DFT results

HSE06 gives tetragonal (P42/nmc) ZrO2 with N on 6.25% of the anion sites and compensating vacancies on 3.12% of the O sites (stress-free, Zr32O58N4 cell) (remark: not checked against measurements) a smallest of the three pseudocubic lattice parameters of 5.075 angstrom, a length of the middle pseudocubic axis of 5.087 angstrom and a largest of the three pseudocubic cell lengths of 5.159 angstrom.
transition-state theory on optB88-vdW//r2SCAN+rVV10 predicts that MoCl5 adsorbed on a full inhibitor layer of phenol (bound by phenol + OH* → C6H5O* + H2O; 3.6 per nm²) on a-Al2O3 with a surface OH coverage of 7.2 per nm² (lateral cell area: 1.11 nm²) (remark: not checked against measurements; one patch of a glass that a learned potential made; the slab has a lower form; with estimated vibrations) has an Arrhenius activation energy E_a,des for desorption of the intact molecule, T = 400 °C of 0.72 eV, a log10(k_des/s⁻¹) for molecular desorption at 250 °C of 9.6, a log10(k_des/s⁻¹) for molecular desorption at 400 °C of 11.2 and a log10(k_des/s⁻¹) for molecular desorption at 550 °C of 12.1.